First-principles data

According to r2SCAN+rVV10, the etch step (*Ge)GeF3 → *GeF + GeF2(g) (GeF2 leaving; once the site has reacted with 2 HF) on Ge(100)-2×1 with the dangling bond of every dimer atom saturated by one H (1.28 nm² slab model) (remark: this method missed its lab check on barriers) has an Ea of 1.03 eV and an overall energy barrier (largest increase from any state to a subsequent one, including desorption) of 1.23 eV.
At the ωB97M-V//r2SCAN+rVV10 level, the reaction O-H* + SiH3(NMe2) → O-SiH3* + HNMe2 (first ligand exchange) on amorphous SiO2 with 4.1 OH per nm² (1.45 nm² cell) (remark: r2SCAN+rVV10 missed its lab check on barriers; a lower path may exist; one patch of a glass that a learned potential made) shows an E_act, greatest rise from an energy minimum to a first-order saddle point of 0.19 eV and a reverse reaction barrier, largest minimum-to-saddle-point rise of 0.66 eV.